We ran GGA-PBE on the (100) surface of GaNO4 (I-4) (9.1 Å film) and found that its E_vac − E_VBM is 7.41 eV. We ran r2SCAN+D3(BJ) on a two-dimensional structure of romarchite (SnO) (3-layer-thick film) and found that its E_vac − E_VBM is 4.40 eV. In the lab, SnO (P4/nmm) shows an ionisation energy of 4.65 eV (film, p-type, measured in air, photoelectron spectroscopy in air). When a (001) thin film of Al2Si2O7 (about 9 Å thick, orientation given in the ordered crystal's axes, with scandium in place of the outermost aluminum) is calculated with PW91, the E_vac − E_VBM is 3.10 eV. When a two-dimensional structure of rhombohedral Pt3Se5S (R3, no. 146) (3-layer-thick film) is calculated with PBE+D3(BJ) (remark: doubtful), the E_vac − E_VBM is 4.91 eV.